[r2SCAN] NbVP2S6 in C2: net magnetization = 0.00 μB/atom
[r2SCAN] SrScAlTiO6 in P21/c: mass per unit volume = 3.86 g/cc, energy relative to competing phases = 32 meV per atom, cohesion energy = 6.59 eV/atom
[r2SCAN] Rb3OI in Pm-3m: calculated E_gap = 1.01 eV
[r2SCAN] ZnScO2 in Immm: calculated E_gap = 1.40 eV